DFT results

* Cs₂IrH₄F₁₀ (space group P2₁/c), 193Ir nuclear gamma resonance (NGR) spectrum: r2SCAN meta-GGA quadrupole splitting ΔEQ of Ir -6.33 mm/s, principal component of the electric field gradient at the iridium site -40.5 ×10²¹ V/m², electric field gradient asymmetry η at the iridium nucleus 0.27
* La₅IrGe₂N (space group Cmc2₁), 193Ir nuclear gamma resonance (NGR) spectrum: r2SCAN meta-GGA quadrupole splitting ΔEQ of Ir -5.53 mm/s, principal component of the electric field gradient at the iridium site -35.4 ×10²¹ V/m², electric field gradient asymmetry η at the iridium nucleus 0.26
* AcIrBeN (space group P4/nmm), 193Ir nuclear gamma resonance (NGR) spectrum: r2SCAN meta-GGA quadrupole splitting ΔEQ of Ir 3.13 mm/s, principal component of the electric field gradient at the iridium site 20.3 ×10²¹ V/m², electric field gradient asymmetry η at the iridium nucleus 0.00
* Pd2AuAl2 (space group P4/mbm), 197Au Mössbauer spectrum: r2SCAN meta-GGA quadrupole splitting ΔEQ of Au 1.04 mm/s, principal component of the electric field gradient at the gold site 9.81 ×10²¹ V/m², electric field gradient asymmetry η at the gold nucleus 0.00
* Y₄IrIn (space group F-43m), 193Ir nuclear gamma resonance (NGR) spectrum: r2SCAN meta-GGA quadrupole splitting ΔEQ of Ir 4.41 mm/s, principal component of the electric field gradient at the iridium site 28.6 ×10²¹ V/m², electric field gradient asymmetry η at the iridium nucleus 0.00
* Pd₄CuAu (space group P4/mmm), 197Au nuclear gamma resonance (NGR) spectrum: r2SCAN meta-GGA quadrupole splitting ΔEQ of Au 0.13 mm/s, principal component of the electric field gradient at the gold site 1.25 ×10²¹ V/m², electric field gradient asymmetry η at the gold nucleus 0.00
* LaIr₂AlB (space group Cmcm), 193Ir nuclear gamma resonance (NGR) spectrum: r2SCAN meta-GGA quadrupole splitting ΔEQ of Ir -2.29 mm/s, principal component of the electric field gradient at the iridium site -14.9 ×10²¹ V/m², electric field gradient asymmetry η at the iridium nucleus 0.08
* Zr₂AuC (space group Cmcm), 197Au nuclear gamma resonance (NGR) spectrum: r2SCAN meta-GGA quadrupole splitting ΔEQ of Au 2.12 mm/s, principal component of the electric field gradient at the gold site 19.6 ×10²¹ V/m², electric field gradient asymmetry η at the gold nucleus 0.32
* BaScAu (space group P4/nmm), 197Au nuclear gamma resonance (NGR) spectrum: r2SCAN meta-GGA quadrupole splitting ΔEQ of Au -0.39 mm/s, principal component of the electric field gradient at the gold site -3.72 ×10²¹ V/m², electric field gradient asymmetry η at the gold nucleus 0.00
* Ti₂IrCu (space group Cmcm), 193Ir nuclear gamma resonance (NGR) spectrum: r2SCAN meta-GGA quadrupole splitting ΔEQ of Ir -0.74 mm/s, principal component of the electric field gradient at the iridium site -4.80 ×10²¹ V/m², electric field gradient asymmetry η at the iridium nucleus 0.15
* Mg₃Rh₂Au (space group Cmmm), 197Au nuclear gamma resonance (NGR) spectrum: r2SCAN meta-GGA quadrupole splitting ΔEQ of Au 2.97 mm/s, principal component of the electric field gradient at the gold site 28.0 ×10²¹ V/m², electric field gradient asymmetry η at the gold nucleus 0.10
* Ir₂PdZn₈ (space group Immm), 193Ir nuclear gamma resonance (NGR) spectrum: r2SCAN meta-GGA quadrupole splitting ΔEQ of Ir 2.56 mm/s, principal component of the electric field gradient at the iridium site 15.5 ×10²¹ V/m², electric field gradient asymmetry η at the iridium nucleus 0.65
* IrAsS₄ (space group C2/m), 193Ir nuclear gamma resonance (NGR) spectrum: r²SCAN+rVV10 quadrupole splitting ΔEQ of Ir 1.55 mm/s, principal component of the electric field gradient at the iridium site 9.22 ×10²¹ V/m², electric field gradient asymmetry η at the iridium nucleus 0.74
* Hf₃CuAu₂Zn₃ (space group P-62m), 197Au nuclear gamma resonance (NGR) spectrum: r2SCAN meta-GGA quadrupole splitting ΔEQ of Au 2.63 mm/s, principal component of the electric field gradient at the gold site 24.8 ×10²¹ V/m², electric field gradient asymmetry η at the gold nucleus 0.00
* LaIr₄Ge₆ (space group I-42m), 193Ir nuclear gamma resonance (NGR) spectrum: r2SCAN meta-GGA quadrupole splitting ΔEQ of Ir 1.53 mm/s, principal component of the electric field gradient at the iridium site 9.52 ×10²¹ V/m², electric field gradient asymmetry η at the iridium nucleus 0.49
* Ti₄WIr (space group P-3m1), 193Ir nuclear gamma resonance (NGR) spectrum: r2SCAN meta-GGA quadrupole splitting ΔEQ of Ir -0.94 mm/s, principal component of the electric field gradient at the iridium site -6.13 ×10²¹ V/m², electric field gradient asymmetry η at the iridium nucleus 0.00
* LaTaNbIr2 (space group I-4m2), 193Ir Mössbauer spectrum: r2SCAN meta-GGA quadrupole splitting ΔEQ of Ir -3.27 mm/s, principal component of the electric field gradient at the iridium site -21.1 ×10²¹ V/m², electric field gradient asymmetry η at the iridium nucleus 0.18
* Pd₃Au₂In₂ (space group C2/m), 197Au nuclear gamma resonance (NGR) spectrum: r2SCAN meta-GGA quadrupole splitting ΔEQ of Au 0.90 mm/s, principal component of the electric field gradient at the gold site 8.50 ×10²¹ V/m², electric field gradient asymmetry η at the gold nucleus 0.00
* MgMnAu₂ (space group P4/mmm), 197Au nuclear gamma resonance (NGR) spectrum: r2SCAN meta-GGA quadrupole splitting ΔEQ of Au -1.03 mm/s, principal component of the electric field gradient at the gold site -9.27 ×10²¹ V/m², electric field gradient asymmetry η at the gold nucleus 0.52
* SrAu₂In₂ (space group I4/mmm), 197Au nuclear gamma resonance (NGR) spectrum: r2SCAN meta-GGA quadrupole splitting ΔEQ of Au -1.20 mm/s, principal component of the electric field gradient at the gold site -11.3 ×10²¹ V/m², electric field gradient asymmetry η at the gold nucleus 0.00
* ErIrGa (space group Pnma), 193Ir nuclear gamma resonance (NGR) spectrum: r2SCAN meta-GGA quadrupole splitting ΔEQ of Ir 4.08 mm/s, principal component of the electric field gradient at the iridium site 26.3 ×10²¹ V/m², electric field gradient asymmetry η at the iridium nucleus 0.17
* IrPSe (space group Pbca), 193Ir nuclear gamma resonance (NGR) spectrum: r2SCAN meta-GGA quadrupole splitting ΔEQ of Ir 0.91 mm/s, principal component of the electric field gradient at the iridium site 5.52 ×10²¹ V/m², electric field gradient asymmetry η at the iridium nucleus 0.65
* Y₂Au₂Bi (space group P4/mbm), 197Au nuclear gamma resonance (NGR) spectrum: r²SCAN+rVV10 quadrupole splitting ΔEQ of Au 1.30 mm/s, principal component of the electric field gradient at the gold site 11.3 ×10²¹ V/m², electric field gradient asymmetry η at the gold nucleus 0.70
* Cs₃NaIrO₄ (space group C2/c), 193Ir nuclear gamma resonance (NGR) spectrum: r2SCAN meta-GGA quadrupole splitting ΔEQ of Ir 8.28 mm/s, principal component of the electric field gradient at the iridium site 53.7 ×10²¹ V/m², electric field gradient asymmetry η at the iridium nucleus 0.03
* Zr₄IrCu₃ (space group R-3m), 193Ir nuclear gamma resonance (NGR) spectrum: r2SCAN meta-GGA quadrupole splitting ΔEQ of Ir 0.35 mm/s, principal component of the electric field gradient at the iridium site 2.29 ×10²¹ V/m², electric field gradient asymmetry η at the iridium nucleus 0.00
* Ru3AuAl4 (space group Pmmm), 197Au Mössbauer spectrum: r2SCAN meta-GGA quadrupole splitting ΔEQ of Au 3.67 mm/s, principal component of the electric field gradient at the gold site 34.3 ×10²¹ V/m², electric field gradient asymmetry η at the gold nucleus 0.24
* La3IrAu2 (space group C2/m), 193Ir Mössbauer spectrum: r2SCAN meta-GGA quadrupole splitting ΔEQ of Ir -0.96 mm/s, principal component of the electric field gradient at the iridium site -6.18 ×10²¹ V/m², electric field gradient asymmetry η at the iridium nucleus 0.13
* IrInGa (space group Pnma), 193Ir nuclear gamma resonance (NGR) spectrum: r2SCAN meta-GGA quadrupole splitting ΔEQ of Ir -2.04 mm/s, principal component of the electric field gradient at the iridium site -12.6 ×10²¹ V/m², electric field gradient asymmetry η at the iridium nucleus 0.54
* La₂IrCu (space group P2₁/m), 193Ir nuclear gamma resonance (NGR) spectrum: r2SCAN meta-GGA quadrupole splitting ΔEQ of Ir 2.17 mm/s, principal component of the electric field gradient at the iridium site 14.1 ×10²¹ V/m², electric field gradient asymmetry η at the iridium nucleus 0.12
* Sc₂AuAl (space group Amm2), 197Au nuclear gamma resonance (NGR) spectrum: r2SCAN meta-GGA quadrupole splitting ΔEQ of Au 3.41 mm/s, principal component of the electric field gradient at the gold site 31.9 ×10²¹ V/m², electric field gradient asymmetry η at the gold nucleus 0.20
* Y₃IrAg₂In₃ (space group P-62m), 193Ir nuclear gamma resonance (NGR) spectrum: r2SCAN meta-GGA quadrupole splitting ΔEQ of Ir 2.18 mm/s, principal component of the electric field gradient at the iridium site 14.1 ×10²¹ V/m², electric field gradient asymmetry η at the iridium nucleus 0.00
* La₂Rh₃IrSb₄ (space group P-4m2), 193Ir nuclear gamma resonance (NGR) spectrum: r2SCAN meta-GGA quadrupole splitting ΔEQ of Ir -2.43 mm/s, principal component of the electric field gradient at the iridium site -15.8 ×10²¹ V/m², electric field gradient asymmetry η at the iridium nucleus 0.00